We ran rev-vdW-DF2 on Ni2 S1 Se2 Sn1 (space group C2/m, #12) (remark: doubtful: it includes the strain energy of another functional's geometry) and found that its mixing energy relative to SnNi2Se3 and SnNi2S3 in the P-3m1 structure is 6.438 meV/atom.